Simulation summary

GaAs (F-43m), in tension along [100], other stresses relaxed by r2SCAN -> true stress at 15% tensile strain 13.8 GPa, true stress at 17.5% tensile strain 15.8 GPa, true stress at 20% tensile strain 17.4 GPa, true stress at 22.5% tensile strain 18.8 GPa, true stress at 25% tensile strain 19.7 GPa, true stress at 27.5% tensile strain 20.4 GPa